Relaxed structures from a DFT study of these cases:
- an O vacancy with added F near the interface of SiO2 on 4H-SiC(11-20)
- an O vacancy near the interface of SiO2 on 4H-SiC(11-20)

They can include metastable forms and reference structures, such as a clean host or a free molecule. Learned potentials proposed many of the starting structures, and made any amorphous part.

A periodic cell (C80FH4O56Si106, charge +1), relaxed in r2SCAN:
247
Lattice="10.6618 0 0 0 10.0772 0 0.455 0.5969 26.1351" pbc="T T T"
C 8.104 2.12 0.519
Si 2.805 0.164 0.618
C 2.824 2.086 0.585
C 6.419 9.525 0.612
Si 8.12 0.218 0.708
Si 4.572 5.196 0.716
C 4.553 7.085 0.659
C 10.05 7.228 0.738
Si 6.344 7.63 0.659
Si 1.021 2.641 0.768
Si 6.33 2.73 0.765
C 0.934 4.537 0.777
C 6.337 4.602 0.813
Si 9.922 5.359 0.78
C 1.087 9.52 0.754
Si 1.176 7.676 0.884
Si 9.021 2.736 2.132
Si 0.126 0.178 2.221
Si 5.448 0.156 2.158
Si 3.699 2.675 2.182
C 3.686 4.559 2.239
C 7.27 7.114 2.22
Si 3.719 7.719 2.248
Si 9.047 7.777 2.229
C 3.675 9.623 2.195
C 9.014 9.664 2.226
C 5.463 2.044 2.256
C 0.12 2.062 2.262
C 9.028 4.626 2.266
Si 1.912 5.169 2.285
Si 7.25 5.23 2.304
C 1.983 7.039 2.37
Si 2.801 0.173 3.745
C 2.795 2.065 3.741
C 8.135 2.094 3.72
C 6.357 9.621 3.724
Si 8.128 0.201 3.754
Si 1.013 2.686 3.791
Si 6.352 2.688 3.779
C 1.017 4.567 3.818
C 6.35 4.578 3.813
Si 4.578 5.205 3.779
Si 9.911 5.218 3.802
C 4.612 7.105 3.776
C 9.915 7.12 3.783
Si 1.036 7.725 3.82
Si 6.379 7.738 3.761
C 1.028 9.615 3.764
Si 0.134 0.173 5.305
Si 5.465 0.172 5.281
C 0.13 2.064 5.327
C 5.465 2.064 5.316
Si 3.686 2.688 5.289
Si 9.018 2.698 5.288
C 3.688 4.578 5.319
C 9.019 4.585 5.332
Si 1.914 5.208 5.335
Si 7.243 5.213 5.332
C 1.922 7.103 5.349
C 7.253 7.109 5.312
Si 3.7 7.729 5.306
Si 9.024 7.739 5.313
C 3.689 9.617 5.294
C 9.014 9.63 5.301
Si 2.799 0.171 6.834
Si 8.129 0.177 6.837
C 2.797 2.066 6.837
C 8.128 2.071 6.84
C 4.585 7.104 6.846
Si 6.359 7.732 6.841
C 6.352 9.62 6.835
Si 1.019 2.69 6.86
Si 6.351 2.69 6.851
C 1.024 4.578 6.875
C 6.354 4.579 6.871
Si 4.579 5.21 6.852
Si 9.911 5.214 6.858
C 9.914 7.11 6.857
Si 1.029 7.731 6.866
C 1.021 9.62 6.853
C 5.46 2.066 8.397
C 10.79 2.069 8.41
Si 3.682 2.688 8.373
Si 9.015 2.693 8.382
C 3.69 4.577 8.397
C 9.022 4.581 8.398
Si 1.915 5.211 8.402
Si 7.247 5.212 8.394
C 1.919 7.106 8.405
C 7.25 7.107 8.387
Si 3.695 7.728 8.374
Si 9.025 7.733 8.386
C 3.685 9.616 8.382
C 9.015 9.622 8.385
Si 5.461 10.248 8.375
Si 10.792 10.252 8.389
C 2.788 2.06 9.911
C 8.121 2.068 9.93
Si 1.014 2.691 9.949
Si 6.346 2.686 9.933
C 6.358 4.577 9.945
Si 4.582 5.207 9.925
Si 9.917 5.212 9.921
C 4.59 7.1 9.909
C 9.921 7.107 9.93
Si 1.032 7.733 9.932
Si 6.364 7.731 9.913
C 1.013 9.624 9.939
C 6.347 9.62 9.926
Si 2.791 10.244 9.917
Si 8.125 10.249 9.918
C 1.03 4.579 9.951
Si 3.667 2.679 11.435
Si 3.701 7.716 11.43
C 5.444 2.067 11.485
C 10.773 2.082 11.521
Si 9.004 2.69 11.462
C 3.696 4.562 11.474
C 9.034 4.581 11.467
Si 1.927 5.214 11.479
Si 7.262 5.213 11.456
C 1.928 7.106 11.47
C 7.278 7.108 11.457
Si 9.052 7.74 11.462
C 3.678 9.604 11.466
C 9.007 9.624 11.464
Si 5.443 10.25 11.458
Si 10.784 10.259 11.477
C 2.732 2.032 12.924
C 4.647 7.039 12.912
C 8.083 2.047 13.004
Si 6.331 2.674 13.029
C 6.369 4.565 13.048
Si 4.591 5.17 13.002
Si 9.957 5.237 12.969
C 9.953 7.116 13.018
Si 1.075 7.749 13.018
Si 6.377 7.747 12.957
C 0.998 9.622 13.021
C 6.306 9.634 13.005
Si 2.765 10.225 12.997
Si 8.088 10.226 12.993
Si 1.011 2.723 13.069
C 1.08 4.622 13.062
Si 3.558 2.578 14.435
Si 7.354 5.33 14.4
Si 3.858 7.682 14.413
Si 8.973 2.717 14.453
C 9.039 4.608 14.497
C 2.075 7.212 14.546
C 7.257 7.154 14.527
Si 9.032 7.71 14.546
C 3.725 9.524 14.501
C 8.986 9.56 14.483
Si 10.7 10.216 14.525
C 10.718 2.038 14.6
C 5.358 2.054 14.566
C 3.707 4.503 14.595
Si 1.968 5.341 14.605
Si 5.451 10.226 14.596
H 8.498 9.939 15.39
H 2.901 2.097 15.669
O 4.777 7.237 15.742
O 5.563 2.779 15.841
O 0.958 5.054 15.845
O 3.07 9.47 15.831
F 6.431 5.024 15.899
Si 10.018 5.319 15.944
O 9.697 6.925 15.873
O 0.566 9.469 15.878
O 6.201 9.476 15.859
O 8.443 2.346 15.976
O 0.332 2.436 16.008
Si 4.864 4.256 16.004
Si 6.295 7.84 16.002
Si 1.785 8.406 15.985
Si 9.678 2.798 16.965
O 9.582 4.423 17.231
O 6.948 7.451 17.433
O 1.656 7.589 17.357
O 4.409 4.666 17.455
O 9.669 2.056 18.357
Si 7.178 8.097 18.934
Si 4.569 4.297 19.037
Si 1.732 7.79 18.962
O 8.616 8.853 18.97
O 5.868 9.026 19.133
O 3.304 8.069 19.209
O 3.937 2.857 19.275
O 6.141 4.287 19.361
O 0.628 8.911 19.352
O 3.789 10.465 19.598
O 1.417 6.464 19.843
Si 9.323 2.099 19.938
O 3.791 5.376 19.912
Si 4.423 9.029 19.856
Si 9.836 9.192 20.012
Si 3.303 1.745 20.244
O 7.772 2.431 20.182
O 7.208 7.051 20.153
O 1.705 1.943 20.254
O 9.691 0.644 20.477
O 10.186 3.2 20.736
Si 6.888 3.679 20.674
Si 2.483 5.705 20.811
Si 1.009 2.956 21.311
O 7.75 4.851 21.348
O 1.797 4.366 21.372
O 9.723 8.376 21.389
O 4.602 8.644 21.411
Si 7.182 6.336 21.61
O 3.718 1.787 21.799
O 5.791 3.248 21.75
O 3.018 6.615 22.041
O 5.658 6.351 22.166
Si 4.417 7.369 22.395
Si 4.998 2.203 22.676
O 1.023 2.294 22.794
O 8.113 6.993 22.751
Si 8.992 8.346 22.826
O 5.905 0.921 22.979
O 7.996 9.577 23.124
Si 7.197 0.66 23.92
O 8.077 2.028 23.922
O 4.425 7.901 23.913
O 4.534 2.898 24.043
O 10.043 3.771 24.042
O 10.142 8.279 23.967
Si 0.86 3.132 24.168
O 2.225 4.023 24.339
O 7.593 4.563 24.432
Si 8.645 3.305 24.742
Si 3.639 3.671 25.125
Si 3.967 8.357 25.382
Si 10.307 8.983 25.406
O 6.478 10.47 25.377
O 4.32 5.1 25.53
Si 7.77 5.797 25.503
O 7.452 7.422 25.465
O 0.972 9.959 25.527
O 3.876 9.996 25.481
O 9.151 10.117 25.522
O 0.759 2.454 25.639
H 6.014 2.884 25.739
O 9.38 5.651 25.678
O 2.479 7.747 25.703
H 1.917 5.531 26.042

A periodic cell (C80FH4O56Si106, net moment 1 μB), relaxed in r2SCAN:
247
Lattice="10.6618 0 0 0 10.0772 0 0.455 0.5969 26.1351" pbc="T T T"
C 8.113 2.113 0.517
Si 2.814 0.151 0.611
C 2.838 2.074 0.58
C 6.428 9.52 0.61
Si 8.13 0.211 0.705
Si 4.58 5.188 0.713
C 4.56 7.077 0.655
C 10.057 7.22 0.735
Si 6.352 7.624 0.653
C 1.093 9.512 0.744
Si 1.033 2.633 0.766
Si 6.341 2.724 0.763
C 0.944 4.53 0.768
C 6.346 4.596 0.806
Si 9.93 5.352 0.774
Si 1.18 7.669 0.884
Si 9.033 2.731 2.129
Si 0.137 0.174 2.215
Si 5.459 0.152 2.156
Si 3.71 2.669 2.179
C 3.696 4.553 2.233
C 7.28 7.11 2.212
Si 3.73 7.714 2.245
Si 9.056 7.773 2.226
C 3.685 9.618 2.188
C 9.026 9.661 2.221
C 5.474 2.04 2.252
C 0.133 2.058 2.259
C 9.039 4.622 2.259
Si 1.923 5.165 2.279
Si 7.261 5.226 2.296
C 1.993 7.036 2.366
Si 2.814 0.171 3.741
C 2.807 2.063 3.735
C 8.147 2.093 3.714
C 6.37 9.62 3.718
Si 8.141 0.2 3.751
Si 1.026 2.685 3.789
Si 6.365 2.687 3.775
C 1.03 4.566 3.81
C 6.363 4.577 3.802
Si 4.591 5.203 3.774
Si 9.924 5.218 3.796
C 4.624 7.104 3.769
C 9.928 7.12 3.776
Si 1.048 7.724 3.817
Si 6.392 7.737 3.757
C 1.04 9.613 3.757
Si 0.148 0.175 5.302
Si 5.479 0.174 5.279
C 0.144 2.066 5.321
C 5.479 2.067 5.308
Si 3.7 2.69 5.286
Si 9.032 2.7 5.285
C 3.703 4.58 5.311
C 9.034 4.587 5.322
Si 1.929 5.21 5.33
Si 7.258 5.215 5.324
C 1.937 7.106 5.342
C 7.268 7.112 5.303
Si 3.714 7.731 5.303
Si 9.039 7.741 5.309
C 3.703 9.62 5.286
C 9.028 9.632 5.293
Si 2.815 0.177 6.832
Si 8.144 0.182 6.835
C 2.813 2.071 6.83
C 8.144 2.076 6.831
Si 6.366 2.696 6.846
Si 4.596 5.215 6.847
C 4.601 7.11 6.838
C 9.93 7.116 6.847
Si 6.376 7.737 6.838
C 1.037 9.625 6.845
C 6.368 9.625 6.826
Si 1.035 2.696 6.857
C 1.041 4.584 6.864
C 6.371 4.585 6.853
Si 9.928 5.219 6.852
Si 1.045 7.737 6.864
C 0.146 2.078 8.402
C 5.478 2.074 8.385
Si 3.7 2.697 8.371
Si 9.033 2.702 8.378
C 3.709 4.586 8.387
C 9.042 4.59 8.382
Si 1.935 5.219 8.398
Si 7.266 5.22 8.381
C 1.936 7.115 8.396
C 7.267 7.116 8.377
Si 3.713 7.736 8.373
Si 9.042 7.742 8.383
C 3.702 9.625 8.374
C 9.032 9.63 8.376
Si 0.147 10.261 8.386
Si 5.479 10.257 8.373
C 2.808 2.074 9.905
C 8.142 2.079 9.919
Si 1.034 2.705 9.946
Si 6.366 2.702 9.925
C 1.051 4.592 9.938
C 6.384 4.59 9.912
Si 4.609 5.218 9.922
Si 9.937 5.223 9.914
C 4.609 7.113 9.9
C 9.939 7.119 9.919
Si 1.049 7.744 9.93
Si 6.384 7.743 9.915
C 1.031 9.636 9.93
C 6.365 9.63 9.916
Si 2.81 10.257 9.915
Si 8.142 10.261 9.915
Si 3.694 2.7 11.433
C 9.057 4.595 11.445
Si 7.279 5.227 11.444
C 7.295 7.124 11.45
Si 3.721 7.731 11.43
C 5.466 2.078 11.467
C 10.799 2.098 11.511
Si 9.026 2.708 11.458
C 3.724 4.581 11.464
Si 1.958 5.227 11.471
C 1.946 7.122 11.461
Si 9.066 7.751 11.46
C 3.695 9.622 11.458
C 9.025 9.638 11.454
Si 5.462 10.264 11.455
Si 10.801 10.276 11.474
C 2.769 2.063 12.926
C 4.663 7.06 12.908
C 8.106 2.063 12.992
Si 6.352 2.708 13.012
C 1.118 4.643 13.041
C 6.392 4.58 12.966
Si 4.625 5.184 13.011
Si 9.987 5.247 12.952
C 9.966 7.129 13.007
Si 6.399 7.749 12.973
Si 1.086 7.766 13.012
C 1.018 9.641 13.011
C 6.32 9.652 13
Si 8.101 10.241 12.988
Si 2.785 10.258 12.993
Si 1.044 2.745 13.064
Si 3.6 2.635 14.446
Si 9.005 2.737 14.439
Si 7.348 5.255 14.438
Si 3.868 7.723 14.399
C 9.113 4.607 14.452
C 7.254 7.139 14.543
C 2.088 7.242 14.534
Si 9.024 7.7 14.539
C 3.74 9.569 14.49
C 8.998 9.561 14.47
Si 10.711 10.226 14.515
C 10.749 2.043 14.585
C 5.401 2.119 14.572
C 3.741 4.548 14.613
Si 2.005 5.362 14.597
Si 5.473 10.274 14.597
H 8.51 9.945 15.373
H 2.933 2.128 15.663
O 4.749 7.317 15.747
O 5.664 2.897 15.797
O 0.989 5.077 15.831
O 3.063 9.519 15.81
O 6.221 9.503 15.841
Si 10.041 5.318 15.911
O 9.714 6.926 15.859
O 0.565 9.482 15.875
O 8.485 2.34 15.961
O 0.37 2.441 15.992
Si 6.29 7.855 15.996
Si 1.796 8.434 15.97
Si 4.847 4.312 16.12
F 6.026 5.255 16.659
Si 9.714 2.808 16.942
O 9.618 4.429 17.213
O 1.67 7.626 17.354
O 3.959 4.28 17.471
O 6.918 7.57 17.462
O 9.712 2.069 18.344
Si 4.389 4.082 19.017
Si 1.712 7.764 18.961
Si 7.099 8.196 18.952
O 8.559 8.911 19.01
O 3.316 7.894 19.243
O 5.773 9.129 19.165
O 5.961 4.32 19.315
O 4.129 2.543 19.367
O 0.609 8.902 19.353
O 1.331 6.455 19.845
O 3.419 10.264 19.778
Si 9.263 2.108 19.895
Si 4.335 8.964 19.896
O 7.7 2.462 20.036
O 3.527 5.034 19.967
Si 9.816 9.211 20.012
O 7.102 7.143 20.172
Si 3.232 1.655 20.342
O 1.698 2.135 20.273
O 9.66 0.667 20.471
Si 6.791 3.687 20.564
O 10.069 3.192 20.773
Si 2.338 5.66 20.848
O 7.676 4.86 21.222
Si 0.89 3.011 21.364
O 9.719 8.392 21.393
O 4.61 8.585 21.438
O 1.51 4.484 21.566
Si 7.132 6.333 21.572
O 5.778 3.203 21.709
O 3.676 1.721 21.889
O 2.991 6.584 22.013
O 5.627 6.283 22.182
Si 4.391 7.308 22.4
Si 5 2.187 22.673
O 8.094 6.965 22.712
O 0.966 2.255 22.806
Si 8.975 8.318 22.818
O 5.916 0.911 22.982
O 7.986 9.55 23.137
Si 7.204 0.65 23.92
O 8.095 2.013 23.922
O 4.404 7.844 23.919
O 4.58 2.911 24.043
O 10.12 8.247 23.969
O 10.053 3.776 24.064
Si 0.861 3.111 24.175
O 2.241 3.981 24.333
O 7.601 4.553 24.426
Si 8.652 3.295 24.742
Si 3.657 3.655 25.121
Si 3.968 8.336 25.38
Si 10.308 8.967 25.398
O 6.484 10.472 25.38
O 4.32 5.092 25.53
Si 7.775 5.79 25.494
O 7.453 7.415 25.454
O 0.977 9.943 25.516
O 3.881 9.977 25.472
O 9.159 10.107 25.519
O 0.764 2.438 25.648
H 6.027 2.879 25.736
O 9.384 5.654 25.674
O 2.478 7.732 25.705
H 1.926 5.521 26.032

A periodic cell (C80FH4O56Si106, net moment 1 μB), relaxed in r2SCAN:
247
Lattice="10.6618 0 0 0 10.0772 0 0.455 0.5969 26.1351" pbc="T T T"
C 8.11 2.117 0.515
Si 2.811 0.158 0.614
C 2.833 2.08 0.579
C 6.425 9.523 0.609
Si 8.126 0.215 0.706
Si 4.577 5.192 0.714
C 4.558 7.081 0.656
C 10.055 7.225 0.734
Si 6.349 7.628 0.655
C 1.091 9.517 0.748
Si 1.029 2.637 0.765
Si 6.337 2.728 0.762
C 0.94 4.534 0.77
C 6.343 4.6 0.806
Si 9.927 5.355 0.776
Si 1.179 7.673 0.883
Si 9.028 2.734 2.13
Si 0.133 0.176 2.218
Si 5.455 0.154 2.156
Si 3.705 2.672 2.18
C 3.692 4.556 2.233
C 7.276 7.112 2.214
Si 3.726 7.717 2.246
Si 9.053 7.775 2.227
C 3.681 9.621 2.189
C 9.021 9.663 2.221
C 5.47 2.043 2.251
C 0.128 2.06 2.257
C 9.035 4.625 2.26
Si 1.919 5.167 2.281
Si 7.256 5.228 2.299
C 1.989 7.037 2.366
Si 2.808 0.172 3.743
C 2.802 2.064 3.735
C 8.142 2.093 3.714
C 6.364 9.621 3.718
Si 8.135 0.2 3.753
Si 1.02 2.685 3.79
Si 6.359 2.688 3.776
C 1.025 4.567 3.811
C 6.357 4.578 3.805
Si 4.586 5.204 3.776
Si 9.918 5.218 3.799
C 4.619 7.104 3.77
C 9.922 7.12 3.777
Si 1.043 7.724 3.819
Si 6.387 7.737 3.759
C 1.035 9.614 3.758
Si 0.141 0.174 5.304
Si 5.473 0.173 5.28
C 0.137 2.064 5.321
C 5.472 2.066 5.309
Si 3.693 2.689 5.288
Si 9.025 2.699 5.287
C 3.696 4.579 5.312
C 9.028 4.586 5.324
Si 1.922 5.208 5.334
Si 7.251 5.214 5.329
C 1.93 7.104 5.343
C 7.261 7.111 5.304
Si 3.708 7.729 5.305
Si 9.032 7.74 5.312
C 3.697 9.618 5.287
C 9.021 9.631 5.295
Si 2.807 0.174 6.834
Si 8.136 0.179 6.837
C 2.805 2.068 6.83
C 8.135 2.073 6.832
Si 6.358 2.694 6.849
C 4.593 7.107 6.839
C 9.922 7.113 6.85
Si 6.368 7.734 6.84
C 1.029 9.622 6.847
C 6.36 9.622 6.827
Si 1.027 2.693 6.859
C 1.033 4.581 6.867
C 6.364 4.583 6.859
Si 4.589 5.211 6.851
Si 9.919 5.216 6.856
Si 1.037 7.733 6.866
C 5.469 2.072 8.387
C 10.798 2.072 8.403
Si 3.692 2.693 8.373
Si 9.022 2.698 8.382
C 3.701 4.581 8.389
C 9.031 4.585 8.385
Si 1.927 5.213 8.402
Si 7.255 5.215 8.393
C 1.927 7.11 8.398
C 7.259 7.111 8.377
Si 3.703 7.731 8.375
Si 9.033 7.735 8.387
C 3.693 9.62 8.375
C 9.023 9.624 8.378
Si 5.469 10.255 8.373
Si 10.799 10.256 8.389
C 2.797 2.065 9.905
C 8.129 2.07 9.922
Si 1.022 2.698 9.949
Si 6.357 2.701 9.93
C 1.041 4.585 9.94
C 6.378 4.588 9.933
Si 4.603 5.21 9.925
Si 9.926 5.21 9.917
C 4.599 7.105 9.901
C 9.928 7.109 9.924
Si 1.038 7.736 9.932
Si 6.372 7.738 9.91
C 1.021 9.628 9.932
C 6.353 9.625 9.915
Si 2.799 10.249 9.916
Si 8.131 10.254 9.916
Si 3.68 2.69 11.433
C 9.052 4.573 11.445
C 7.279 7.123 11.445
Si 3.711 7.719 11.43
C 5.452 2.067 11.465
C 10.787 2.086 11.515
Si 9.016 2.696 11.458
C 3.706 4.571 11.46
Si 1.941 5.218 11.475
Si 7.284 5.227 11.492
C 1.937 7.112 11.462
Si 9.054 7.742 11.465
C 3.685 9.61 11.458
C 9.015 9.63 11.457
Si 5.449 10.258 11.451
Si 10.792 10.266 11.476
C 2.751 2.046 12.924
C 4.655 7.045 12.909
C 8.091 2.054 12.999
Si 6.327 2.673 13.02
C 6.339 4.534 12.999
C 1.099 4.634 13.047
Si 4.595 5.166 13.007
Si 9.952 5.241 12.961
C 9.961 7.124 13.014
Si 1.08 7.755 13.013
Si 6.386 7.762 12.958
C 1.01 9.63 13.014
C 6.308 9.65 13
Si 2.775 10.242 12.993
Si 8.092 10.235 12.989
Si 1.028 2.738 13.065
Si 7.498 5.389 14.143
Si 3.579 2.609 14.442
Si 3.859 7.696 14.403
Si 8.989 2.715 14.454
C 9.112 4.574 14.492
C 2.078 7.223 14.538
C 7.253 7.168 14.533
Si 9.031 7.717 14.542
C 3.73 9.541 14.491
C 8.994 9.569 14.476
Si 10.71 10.222 14.518
C 10.738 2.036 14.592
C 5.374 2.072 14.57
C 3.718 4.524 14.601
Si 1.985 5.345 14.599
Si 5.458 10.244 14.601
H 8.507 9.952 15.381
H 2.914 2.115 15.666
O 5.624 2.842 15.799
O 0.976 5.07 15.845
O 4.746 7.276 15.751
O 3.059 9.498 15.815
Si 10.029 5.313 15.933
O 9.7 6.921 15.864
O 0.559 9.469 15.876
O 6.204 9.476 15.853
O 8.47 2.325 15.98
O 0.359 2.436 16
Si 4.895 4.311 16.033
Si 6.282 7.829 15.999
Si 1.788 8.417 15.97
F 6.256 5.167 16.187
Si 9.704 2.803 16.951
O 9.609 4.423 17.235
O 1.665 7.613 17.357
O 4.188 4.51 17.456
O 6.911 7.503 17.461
O 9.713 2.06 18.352
Si 7.133 8.154 18.941
Si 4.489 4.199 19.011
Si 1.725 7.776 18.96
O 8.589 8.88 18.986
O 3.32 7.955 19.234
O 5.822 9.098 19.156
O 4.08 2.683 19.3
O 6.063 4.34 19.333
O 0.626 8.91 19.359
O 3.56 10.347 19.685
O 1.367 6.461 19.845
Si 9.296 2.105 19.909
O 3.647 5.179 19.948
Si 4.375 8.993 19.875
Si 9.827 9.202 20.007
O 7.738 2.46 20.088
O 1.708 2.078 20.25
O 7.148 7.116 20.172
Si 3.274 1.708 20.277
O 9.669 0.655 20.474
Si 6.848 3.697 20.606
O 10.12 3.193 20.765
Si 2.402 5.687 20.834
Si 0.946 2.994 21.341
O 7.721 4.865 21.285
O 9.719 8.384 21.388
O 4.61 8.619 21.426
O 1.629 4.446 21.499
Si 7.156 6.341 21.593
O 5.796 3.23 21.718
O 3.706 1.761 21.829
O 3.003 6.61 22.026
O 5.641 6.317 22.177
Si 4.405 7.342 22.396
Si 5.006 2.204 22.663
O 8.101 6.984 22.736
O 0.999 2.269 22.799
Si 8.983 8.336 22.82
O 5.913 0.923 22.977
O 7.992 9.567 23.128
Si 7.202 0.659 23.918
O 8.09 2.022 23.921
O 4.417 7.875 23.915
O 4.56 2.913 24.032
O 10.132 8.266 23.965
O 10.052 3.773 24.05
Si 0.864 3.119 24.169
O 2.235 4.001 24.335
O 7.601 4.56 24.427
Si 8.652 3.301 24.741
Si 3.652 3.663 25.119
Si 3.969 8.347 25.381
Si 10.309 8.976 25.401
O 6.482 10.473 25.375
O 4.322 5.097 25.528
Si 7.774 5.795 25.497
O 7.454 7.419 25.458
O 0.976 9.952 25.519
O 3.88 9.987 25.475
O 9.156 10.113 25.519
O 0.763 2.445 25.642
H 6.023 2.884 25.734
O 9.384 5.654 25.674
O 2.479 7.741 25.702
H 1.923 5.527 26.035

A periodic cell (C80FH4O56Si106, net moment 1 μB), relaxed in r2SCAN:
247
Lattice="10.6618 0 0 0 10.0772 0 0.455 0.5969 26.1351" pbc="T T T"
C 8.098 2.115 0.518
Si 2.799 0.158 0.618
C 2.82 2.08 0.577
C 6.411 9.52 0.61
Si 8.112 0.213 0.71
Si 4.566 5.19 0.718
C 4.546 7.079 0.659
C 10.044 7.223 0.739
Si 6.337 7.625 0.66
Si 1.014 2.634 0.759
Si 6.324 2.725 0.764
C 0.927 4.531 0.775
C 6.331 4.597 0.812
Si 9.915 5.353 0.782
C 1.081 9.515 0.755
Si 1.17 7.67 0.886
Si 9.014 2.729 2.133
Si 5.441 0.15 2.16
Si 0.119 0.171 2.222
Si 3.691 2.668 2.181
C 3.678 4.552 2.238
C 7.263 7.108 2.221
Si 3.712 7.713 2.25
Si 9.039 7.771 2.233
C 3.668 9.617 2.194
C 9.006 9.658 2.227
C 5.456 2.038 2.254
C 0.114 2.055 2.254
C 9.02 4.62 2.265
Si 1.904 5.162 2.286
Si 7.242 5.223 2.307
C 1.976 7.032 2.37
Si 2.793 0.166 3.747
C 2.787 2.058 3.737
C 8.127 2.087 3.718
C 6.349 9.614 3.725
Si 8.12 0.193 3.758
Si 1.005 2.678 3.79
Si 6.344 2.68 3.781
C 1.009 4.56 3.816
C 6.342 4.571 3.813
Si 4.57 5.197 3.782
Si 9.902 5.211 3.805
C 4.603 7.098 3.776
C 9.907 7.113 3.784
Si 1.028 7.717 3.823
Si 6.372 7.73 3.766
C 1.02 9.607 3.763
Si 0.125 0.165 5.309
Si 5.456 0.164 5.287
C 0.121 2.056 5.323
C 5.456 2.057 5.314
Si 3.677 2.68 5.292
Si 9.009 2.69 5.292
C 3.679 4.57 5.318
C 9.01 4.577 5.331
Si 1.904 5.199 5.339
Si 7.234 5.205 5.339
C 1.913 7.096 5.349
C 7.244 7.102 5.314
Si 3.691 7.721 5.311
Si 9.015 7.731 5.319
C 3.68 9.61 5.293
C 9.005 9.622 5.301
Si 2.79 0.163 6.84
Si 8.119 0.168 6.844
C 2.787 2.058 6.835
C 8.118 2.062 6.838
C 4.575 7.096 6.848
C 6.342 9.611 6.836
Si 1.009 2.682 6.863
Si 6.34 2.682 6.856
C 1.013 4.57 6.872
C 6.345 4.572 6.873
Si 4.569 5.201 6.857
Si 9.9 5.205 6.865
C 9.904 7.102 6.859
Si 1.019 7.723 6.872
Si 6.35 7.723 6.851
C 1.012 9.611 6.852
C 5.451 2.058 8.394
C 10.779 2.059 8.406
Si 3.672 2.679 8.38
Si 9.004 2.684 8.388
C 3.68 4.568 8.393
C 9.011 4.572 8.396
Si 1.904 5.201 8.406
Si 7.236 5.203 8.409
C 1.908 7.097 8.405
C 7.238 7.098 8.393
Si 3.684 7.719 8.384
Si 9.014 7.724 8.396
C 3.675 9.607 8.382
C 9.004 9.613 8.386
Si 5.452 10.239 8.384
Si 10.781 10.243 8.394
C 2.777 2.051 9.911
C 8.111 2.057 9.929
Si 6.335 2.681 9.939
C 1.016 4.57 9.945
Si 4.573 5.196 9.932
Si 9.901 5.202 9.93
C 4.578 7.091 9.912
C 9.907 7.097 9.932
Si 1.018 7.723 9.939
Si 6.354 7.718 9.932
C 1.001 9.614 9.937
C 6.336 9.608 9.929
Si 2.78 10.235 9.924
Si 8.113 10.239 9.926
Si 1.002 2.683 9.953
C 6.349 4.571 9.955
Si 3.659 2.673 11.444
Si 3.689 7.705 11.442
C 5.435 2.056 11.475
C 10.763 2.073 11.515
Si 8.991 2.682 11.471
C 3.685 4.555 11.462
C 9.017 4.569 11.463
Si 1.915 5.203 11.479
Si 7.245 5.198 11.503
C 1.914 7.097 11.469
C 7.262 7.097 11.471
Si 9.035 7.726 11.476
C 3.666 9.595 11.466
C 8.994 9.613 11.464
Si 5.433 10.24 11.469
Si 10.77 10.251 11.481
C 2.731 2.026 12.932
C 4.631 7.029 12.922
C 8.074 2.035 13.007
Si 6.318 2.677 13.023
C 1.056 4.617 13.04
Si 4.576 5.152 13.01
Si 9.93 5.217 12.975
C 9.931 7.102 13.022
Si 1.053 7.739 13.02
Si 6.366 7.722 12.991
C 0.986 9.612 13.017
C 6.29 9.624 13.016
Si 2.753 10.227 13
Si 8.071 10.215 13.001
Si 1.009 2.717 13.066
C 6.362 4.552 13.077
Si 3.844 7.688 14.418
Si 3.548 2.603 14.461
Si 8.975 2.721 14.454
C 9.044 4.592 14.478
C 2.059 7.215 14.541
C 3.716 9.536 14.499
C 8.968 9.533 14.482
Si 10.679 10.201 14.518
C 10.719 2.018 14.584
C 5.356 2.093 14.565
C 3.634 4.498 14.552
Si 1.949 5.334 14.581
Si 7.267 5.258 14.639
C 7.219 7.128 14.565
Si 8.997 7.672 14.56
Si 5.441 10.255 14.61
H 8.484 9.924 15.384
H 2.895 2.099 15.686
O 5.643 2.912 15.755
O 0.959 5.053 15.831
O 4.74 7.279 15.773
O 3.039 9.489 15.818
Si 4.975 4.455 15.851
Si 10.01 5.284 15.933
O 9.688 6.897 15.879
O 0.538 9.461 15.878
O 6.184 9.498 15.871
O 8.478 2.309 15.981
O 0.362 2.401 15.989
Si 6.275 7.856 16.011
Si 1.767 8.41 15.971
F 7.198 4.974 16.296
Si 9.717 2.769 16.954
O 9.66 4.382 17.248
O 4.498 4.735 17.365
O 1.66 7.614 17.361
O 6.925 7.514 17.458
O 9.715 2.015 18.35
Si 4.6 4.335 18.925
Si 7.181 8.15 18.94
Si 1.739 7.82 18.957
O 8.622 8.904 18.98
O 3.979 2.881 19.184
O 3.312 8.094 19.222
O 5.881 9.086 19.177
O 6.149 4.33 19.355
O 0.64 8.943 19.364
O 3.779 10.492 19.593
O 3.783 5.373 19.836
O 1.419 6.494 19.836
Si 9.344 2.116 19.917
Si 4.423 9.065 19.866
Si 9.846 9.228 20.018
O 7.793 2.466 20.143
Si 3.33 1.808 20.183
O 1.731 2.002 20.211
O 7.226 7.102 20.16
O 9.704 0.674 20.51
Si 6.909 3.711 20.643
O 10.2 3.227 20.715
Si 2.506 5.717 20.764
Si 1.026 2.989 21.282
O 7.775 4.881 21.323
O 1.809 4.398 21.362
O 9.727 8.4 21.391
O 4.594 8.679 21.425
Si 7.199 6.358 21.595
O 3.744 1.868 21.742
O 5.856 3.267 21.761
O 3.048 6.613 22.005
O 5.676 6.375 22.156
Si 4.427 7.382 22.381
Si 5.014 2.237 22.651
O 1.034 2.317 22.767
O 8.126 6.998 22.754
Si 8.992 8.357 22.823
O 5.888 0.932 22.976
O 7.983 9.577 23.128
Si 7.179 0.662 23.914
O 8.069 2.023 23.925
O 4.417 7.89 23.911
O 4.532 2.914 24.024
O 10.037 3.764 24.036
O 10.14 8.287 23.967
Si 0.86 3.135 24.15
O 2.22 4.03 24.337
O 7.588 4.559 24.432
Si 8.64 3.3 24.741
Si 3.636 3.671 25.116
Si 3.961 8.349 25.379
Si 10.301 8.98 25.409
O 6.468 10.467 25.375
O 4.314 5.098 25.53
Si 7.764 5.793 25.502
O 7.446 7.417 25.466
O 0.968 9.954 25.528
O 3.868 9.988 25.48
O 9.147 10.114 25.526
O 0.76 2.45 25.622
H 6.008 2.882 25.736
O 9.375 5.647 25.677
O 2.471 7.741 25.703
H 1.908 5.527 26.041
